| compound | symmetry | system | method | remark | result |
|---|---|---|---|---|---|
| CdAl$_4$As$_4$Se | R3m | - | GGA-PBEsol | - | Θ$_D$ (elastic) 325.4 K |
| Nb-Ru-Co compound Nb$_2$Ru$_3$Co | R-3m | - | HSE | - | electronic density of states near the Fermi level (within about 0.2 eV) 0.869 states/eV per atom; G$_{VRH}$ 103.9 GPa; aggregate Young's modulus Y (VRH) 277.7 GPa; elastic stiffness coefficient c$_{11}$ 426.8 GPa; elastic stiffness coefficient c$_{12}$ 251.8 GPa; elastic stiffness coefficient c$_{13}$ 182.4 GPa |
| BaSrAg$_2$P$_2$ (barium strontium silver phosphide) | P-3m1 | - | PET-MAD-S 1.6 (machine-learned potential) | - | compression modulus 56 GPa |
| Sn$_2$GeSi | Pmm2 | - | GGA-PBEsol | - | electronic density of states near the Fermi level (within about 0.2 eV) 0.068 states/eV per atom; G$_{VRH}$ 31.40 GPa; aggregate Young's modulus Y (VRH) 79.30 GPa; Poisson's ratio (Voigt–Reuss–Hill average) 0.263; empirically estimated Vickers hardness 4.741 GPa; longitudinal sound velocity v$_l$ (polycrystalline) 4.382 km s⁻¹ |
| Mg$_3$ZnO$_4$ (magnesium zinc oxide) | P-6m2 | (0001) biaxial strain, ε = -0.75% | PET-OMat-S (machine-learned potential) | - | total energy per atom referenced to zero strain 0.962 meV atom⁻¹; average in-plane stress (σ$_{xx}$ + σ$_{yy}$)/2 (tensile > 0) -1.827 GPa |
| ZnAlPS | R3m | - | LAK | - | effective mass of electrons 0.39 mₑ |
| Zn$_2$TeSe | Cm | - | Stillinger-Weber (force field) | - | compression modulus 51 GPa |
| Sc$_3$SnTe$_2$ (scandium tin telluride) | Immm | - | r²SCAN | - | lowest optical phonon frequency at Γ (imaginary shown as negative) 68.65 1/cm |
| Bi$_2$ScO$_4$F | C2/m | - | r²SCAN | - | lowest optical phonon frequency at Γ (imaginary shown as negative) 61.47 1/cm; mean high-frequency relative permittivity 5.468; n$_∞$ (orientational average) 2.338 |
| Mg-Zn-In compound Mg$_3$Zn$_2$In | P4/mmm | - | GGA-PBEsol | - | E$_{form}$ -0.07 eV/atom |
| Ir-Rh-Zn-Al compound IrRhZnAl | F-43m | (110) biaxial strain, ε = -1.6% | optB88-vdW | - | electronic density of states near the Fermi level (within about 0.2 eV) 0.257 states/eV per atom; Fermi-surface average of v$_F$ 8.936 10⁵ m/s; total energy per atom referenced to zero strain 8.812 meV atom⁻¹; average in-plane stress (σ$_{xx}$ + σ$_{yy}$)/2 (tensile > 0) -6.622 GPa |
| ScAl$_2$Ga$_2$N$_5$ (scandium aluminum gallium nitride) | R3m | - | r²SCAN | - | calculated bandgap 2.95 eV |
| CaMnBr$_5$Cl | P1 | - | HSE | - | maximum local spin moment 3.489 μB |
| FeMo3Al2 | P3m1 | - | DFT-LDA | not the ground state | electronic density of states near the Fermi level (within about 0.4 eV) 0.733 states/eV per atom; spin polarization around the Fermi energy 15.00 %; maximum local spin moment 1.605 μB |
| ZrTiSi$_2$ (zirconium titanium silicide) | Pmc2$_1$ | - | GGA-PBEsol | - | E$_{form}$ -0.90 eV/atom |
| Mg$_2$CdZnO$_4$ (magnesium cadmium zinc oxide) | R-3m | at a pressure of 15 GPa | GGA-PBEsol | - | lowest optical phonon frequency at Γ (imaginary shown as negative) 105.6 1/cm; isotropic average of the lattice thermal conductivity tensor at room temperature 13.27 W m⁻¹ K⁻¹; phonon thermal conductivity perpendicular to the c-axis at room temperature 15.22 W m⁻¹ K⁻¹; c-axis κ$_{lat}$ at room temperature 9.368 W m⁻¹ K⁻¹; directionally averaged lattice thermal conductivity at room temperature without isotope scattering 13.79 W m⁻¹ K⁻¹ |
| BeCdSi$_2$P$_4$ | I-4 | - | HSE | - | E$_{form}$ -0.30 eV/atom |
| W$_2$GeC | P6$_3$/mmc | - | PET-OMat-S (machine-learned potential) | - | lowest optical phonon frequency at Γ (imaginary shown as negative) 51.93 1/cm |
| Ag2ZnSiO4 | Pc | -3% biaxial strain in the (001) plane | HSE | - | distance from O to its farthest first-shell neighbor 1.636 Å; perpendicular strain ε$_⊥$ along the (001) normal 3.854 % |
| AgIn3As2Te2 | P-4m2 | - | r²SCAN | - | elastic stiffness coefficient c$_{44}$ 23.98 GPa; Poisson's ratio (Voigt–Reuss–Hill average) 0.326; longitudinal sound velocity v$_l$ (polycrystalline) 3.606 km s⁻¹; polycrystalline transverse sound velocity 1.833 km s⁻¹; Θ$_D$ (elastic) 194.3 K |
| SrZrP$_2$O$_8$ | P-3 | - | HSE | - | compression modulus 72 GPa |
| AlSiTe$_3$ | C2/m | (001) biaxial strain, ε = +1.5% | rVV10 | - | calculated smallest direct gap 1.044 eV |
| AlB2-type TiB$_2$ | P6/mmm | (10-10) biaxial strain, ε = +2.4% | AM05 | - | electronic density of states near the Fermi level (within about 0.2 eV) 0.136 states/eV per atom; total energy per atom referenced to zero strain 18.61 meV atom⁻¹; average in-plane stress (σ$_{xx}$ + σ$_{yy}$)/2 (tensile > 0) 14.41 GPa |
| Co-Ni-Ru compound CoNiRu$_4$ | P4/mmm | - | GGA-PBEsol | - | compression modulus 303 GPa |
| Sn$_2$Ge$_7$Si | Imm2 | - | HSE | - | atomic volume 24.8 Å^3/atom |
| Mn$_6$InGaC$_2$ (manganese indium gallium carbide) | Fm-3m | - | PET-OMat-S (machine-learned potential) | - | atomic volume 11.5 Å^3/atom |
| Mg3Sr | Fm-3m | - | PET-OMAD-S (machine-learned potential) | without LO-TO splitting | highest-frequency Γ mode without LO–TO splitting 201 1/cm |
| Rb$_2$ThAu$_2$Te$_4$ (rubidium thorium gold telluride) | C2/m | - | r²SCAN | - | polycrystalline transverse sound velocity 1.060 km s⁻¹; Θ$_D$ (elastic) 106.5 K |
| BeZnO$_2$ (beryllium zinc oxide) | I-42d | (100) biaxial strain, ε = +1% | PET-OMAD-S+D3(BJ) (machine-learned potential) | - | total energy per atom referenced to zero strain 1.161 meV atom⁻¹; average in-plane stress (σ$_{xx}$ + σ$_{yy}$)/2 (tensile > 0) 2.096 GPa |
| InGa$_3$Al$_4$P$_8$ (indium gallium aluminum phosphide) | R3m | - | HSE | - | calculated bandgap 1.86 eV |
| RhPtGe | F-43m | - | r²SCAN | - | lattice constant a 5.753 Å; mass density 12.93 g cm⁻³; mean distance to the closest neighbouring atom 2.491 Å |
| O1-NiO2 | P-3m1 | - | PBEsol+DMFT | - | calculated bandgap 0.79 eV |